First-principles data

harmonic transition-state theory on r2SCAN+rVV10//rev-vdW-DF2 predicts that Si3H8(ads) → SiH3SiH2(ads) + SiH3(ads) on TaSi2(10-12) (Si termination, F precoverage 15.7 nm⁻²) (surface cell area 1.53 nm²) (remark: the same calculation in rev-vdW-DF2 missed its lab check on clean surfaces' barriers; the surface itself rearranges; the layer rearranges into a lower form than its reference; an adsorbed state may be short-lived; it may split as it lands; the layer has a lower arrangement that the search missed; counts from the reactant's rearranged layer; the search may have missed a lower arrangement of the layer; may include a further rebuilding of the surface; no saddle, and the path may rise further) has a log10 k_fwd (s⁻¹) at 200 °C of -16.2, a log10 k_fwd (s⁻¹) at 300 °C of -10.8 and a log10 k_fwd (s⁻¹) at 400 °C of -7.0.
harmonic transition-state theory on rev-vdW-DF2 predicts that cyclo[C(CH2O)CHCHCHCH]* → cyclo[C(CHO)CHCHCHCH]* + H* on Pt(111) (remark: this method missed its lab check on barriers) has a log10 k_fwd (s⁻¹) at 200 °C of 11.0, a log10 k_fwd (s⁻¹) at 300 °C of 11.4, a log10 k_fwd (s⁻¹) at 400 °C of 11.7 and a log10 of the reverse reaction rate per site in s⁻¹ at unit coverages and 300 °C of 5.5.